| Crystal | Symmetry | System | Functional | Result |
|---|---|---|---|---|
| hexagonal La2O3 | P-3m1 | Li on La's site | DFT (r2SCAN) | net atomic charge of Li from Bader analysis, defect charge state 0 0.91 e; net atomic charge of Li from Bader analysis, defect charge state -2 0.91 e |
| luzonite Ga3AlAs4 | P-43m | Li on Ga's site, an ordered alloy | DFT (r2SCAN) | net atomic charge of Li from Bader analysis, defect charge state 0 0.86 e; net atomic charge of Li from Bader analysis, defect charge state -1 0.85 e; net atomic charge of Li from Bader analysis, defect charge state -2 0.85 e |